Computed values

According to HSE06, Au$_7$Co in Fm-3m, #225 (cell parameters taken from Ir$_7$Co) has a density of states N(E) averaged over approximately E$_F$ ± 0.2 eV of 0.254 states/eV per atom, a spin polarization around the Fermi energy of -6.36 %, a stiffness matrix element C11 of 458.0 GPa, a stiffness matrix element C12 of 402.7 GPa, a stiffness matrix element C44 of 108.7 GPa and a largest local magnetic moment (spin contribution) of 2.011 Bohr magnetons.
According to HSE06, La$_3$Mn$_2$O$_7$ in I4/mmm, #139 has a density of states N(E) averaged over approximately E$_F$ ± 0.4 eV of 0.071 states/eV per atom and a spin polarization around the Fermi energy of 82.03 %.
According to PBEsol, Co$_5$Fe$_2$Ni in I4/mmm, #139 (-1% [001] uniaxial strain) has a density of states N(E) averaged over approximately E$_F$ ± 0.2 eV of 1.031 states/eV per atom, a spin polarization around the Fermi energy of -54.36 %, a largest local magnetic moment (spin contribution) of 2.533 Bohr magnetons, a magnetocrystalline anisotropy per atom (positive favours an easy axis over an easy plane) of -0.009 meV per atom, a magnetocrystalline anisotropy constant K (K > 0 for an easy axis) of -0.141 MJ/m³ and an orbital moment m$_{orb}$ of the most strongly magnetic element of 0.047 Bohr magnetons.
According to r2SCAN+rVV10, CoCrPPt$_4$ in P4/mmm, #123 has a density of states N(E) averaged over approximately E$_F$ ± 0.2 eV of 0.613 states/eV per atom, a spin polarization around the Fermi energy of 55.78 % and a largest local magnetic moment (spin contribution) of 3.053 Bohr magnetons.
At the PET-OMat-S (machine-learned potential) level, MnCo2Ni9 in P4/mmm shows a softest optical mode frequency at q = 0 (negative if unstable) of 109.6 cm^-1.
According to GLLB-SC, ordered Ba$_{0.5}$Sr$_{0.25}$Ca$_{0.25}$S in P2/m, #10 has a theoretical minimum direct energy gap of 4.470 eV.
At the r2SCAN level, CGe in R-3m, #166 shows an atomic volume of 12.3 A^3/atom.
According to HSEsol, Pb2MgZnTe4 in Pmmm has a density of states N(E) averaged over approximately E$_F$ ± 0.2 eV of 0.150 states/eV per atom.
According to r2SCAN, ordered Sr$_{0.5}$Ca$_{0.5}$Y$_2$O$_4$ in Amm2, #38 ((001)-plane biaxial strain: +1.2%) has a longest Ca–neighbour distance in the first coordination sphere of 2.314 Å and a strain perpendicular to the (001) plane of -0.841 %.
According to HSE06, CSi in P3m1, #156 (+2% equibiaxial strain in (11-20), other strain components zero) has a theoretical minimum direct energy gap of 3.753 eV and a direction-averaged hole mass m$_h$ (harmonic mean) of 0.565 m₀. When unstrained CSi (cubic, F-43m) is measured, the smallest direct gap is 6.0 eV (300 K). When unstrained CSi (α, hexagonal, P63mc) is measured, the hole mass is 1 m_e.
According to SevenNet-0 (machine-learned potential), Ru$_4$TaW$_4$ in I4/mmm, #139 (remark: without LO-TO splitting) has a highest Γ-point phonon frequency of 198 cm^-1.
According to PET-MAD-S 1.6 (machine-learned potential), Au2Pb3 in P63/mmc has an atomic volume of 27.4 A^3/atom.
At the HSE06+D3 level, C$_4$H$_7$N$_3$Se$_2$ in P2$_1$/c, #14 shows an average distance from the Se site to its first coordination shell of 1.849 Å.
At the r2SCAN level, Al$_5$Ni$_2$Rh in P2, #3 shows a mean distance d$_{avg}$ of the 12 nearest atoms from the Rh site of 2.654 Å.
According to BEEF-vdW, RhTaW$_2$ in Fm-3m, #225 has an atomic volume of 16.3 A^3/atom.
According to PET-OMat-S (machine-learned potential), RhNi3Ag2 in Amm2 has a ΔE$_f$ of 0.24 eV per atom.
According to PBEsol, CoNiRu$_4$Ta$_2$ in P4/mmm, #123 has an atomic volume of 13.5 A^3/atom.
At the SCAN+rVV10 level, wurtzite OZn in P6$_3$mc, #186 (+2.4% equibiaxial strain in (10-10), other strain components zero) shows a CBM effective mass of 0.17 m₀. Experimentally, unstrained OZn (P63mc) has an electron mass of 0.28 m_e (density-of-states).
At the r2SCAN level, AuCu$_3$S$_2$ in R32, #155 (+4.5% [0001] uniaxial strain) shows an average transverse strain of -0.930 %.
According to MS1, Pb$_2$SSnTe$_2$ in C2/c, #15 (remark: doubtful: it includes the strain energy of another functional's geometry) has a ΔE relative to the Imm2 configuration of 0.766 meV per atom.
According to r2SCAN, ordered Sn$_{0.25}$Ge$_{0.75}$Se$_{0.75}$Te$_{0.25}$ in Pm, #6 (+2.4% equibiaxial strain in (001), other strain components zero) has a direction-averaged hole mass m$_h$ (harmonic mean) of 0.510 m₀.
According to HSE06, AlKSe$_2$ in I-42d, #122 has an atomic volume of 29.1 A^3/atom.
According to PET-MAD-S 1.6 (machine-learned potential), Ca$_2$InLaSi in I4mm, #107 has a stiffness matrix element C44 of 21.79 GPa, a ν$_{VRH}$ of 0.302, a longitudinal acoustic velocity (polycrystalline average) of 4.390 km s⁻¹, a shear sound speed (polycrystalline) of 2.338 km s⁻¹ and a θ$_D$ from elastic constants of 253.7 K.
According to LDA, ordered Mg$_{0.5}$Cd$_{0.5}$O in P4/mmm, #123 (remark: doubtful: it includes the strain energy of another functional's geometry) has a ΔE$_f$ of -2.01 eV per atom.